Computed values

Ba2GaGeAs (space group P21/m); r2SCAN+rVV10; C11: 32.5 GPa; C12: 14.5 GPa; C13: 23.8 GPa; C22: 80.2 GPa; C23: 18.4 GPa; C33: 52.5 GPa
Ba3(PSe4)(PO4) (space group P-1); r2SCAN; C44: 8.8 GPa; C55: 15.8 GPa; C66: 11.0 GPa; C14: -0.5 GPa; C15: 3.5 GPa; C16: -1.2 GPa
Ni4GeSi3 (space group Pm); r2SCAN; C44: 107 GPa; C55: 136 GPa; C66: 134 GPa; C15: 5.5 GPa; C25: -0.4 GPa; C35: -7.4 GPa
ScHfSn (space group P4/nmm); r2SCAN; C11: 121 GPa; C12: 89.7 GPa; C13: 46.6 GPa; C33: 184 GPa; C44: 40.1 GPa; C66: 59.1 GPa
Ag2MgSnTe4 (space group I-4); r2SCAN+rVV10; C11: 52.6 GPa; C12: 37.5 GPa; C13: 37.7 GPa; C33: 52.0 GPa; C44: 17.7 GPa; C66: 18.1 GPa
La5Sn3S (space group P63/mcm); r2SCAN; C11: 119 GPa; C12: 37.6 GPa; C13: 34.8 GPa; C33: 76.1 GPa; C44: 29.9 GPa
catamarcaite (Cu6GeWS8); r2SCAN; C11: 104 GPa; C12: 48.5 GPa; C13: 42.5 GPa; C33: 121 GPa; C44: 25.5 GPa
K3SmAs2S8 (space group C2/c); r2SCAN+rVV10; C11: 38.3 GPa; C12: 11.9 GPa; C13: 16.3 GPa; C22: 28.2 GPa; C23: 9.6 GPa; C33: 44.2 GPa
CuF3 (space group P6322); r2SCAN; C11: 146 GPa; C12: 55.4 GPa; C13: 71.0 GPa; C33: 178 GPa; C44: 76.8 GPa
Fe2AlSi (space group P4/mmm); r2SCAN; C11: 383 GPa; C12: 167 GPa; C13: 153 GPa; C33: 383 GPa; C44: 162 GPa; C66: 159 GPa
Pt3Au2Ga2 (space group R-3m); r2SCAN; C11: 221 GPa; C12: 190 GPa; C13: 126 GPa; C33: 181 GPa; C44: 31.9 GPa; C14: -5.0 GPa
Y6MgZn5 (space group Immm); r2SCAN; C44: 42.0 GPa; C55: 24.0 GPa; C66: 47.8 GPa
LaRhAu2 (space group C2/c); r2SCAN (remark: elastically unstable); C11: 117 GPa; C12: 68.4 GPa; C13: 98.8 GPa; C22: 156 GPa; C23: 88.8 GPa; C33: 147 GPa
TiNbSi2Sb2 (space group P4mm); r2SCAN; C11: 238 GPa; C12: 75.8 GPa; C13: 71.3 GPa; C33: 245 GPa; C44: 113 GPa; C66: 128 GPa
Pd2ZnSi (space group Cmcm); r2SCAN; C11: 158 GPa; C12: 113 GPa; C13: 126 GPa; C22: 220 GPa; C23: 127 GPa; C33: 297 GPa
Sr4GaSb4 (space group P42/nmc); r2SCAN+rVV10; C11: 58.8 GPa; C12: 38.6 GPa; C13: 18.7 GPa; C33: 72.4 GPa; C44: 12.5 GPa; C66: 32.0 GPa